1. CaCu2SiS2Se2 in Fmm2: B3PW91 calculated VBM–CBM gap 2.8 eV
2. LuYPd4Al2 in No. 187: rSCAN (remark: doubtful: it includes the strain energy of another functional's geometry) E_f -1.0 eV per atom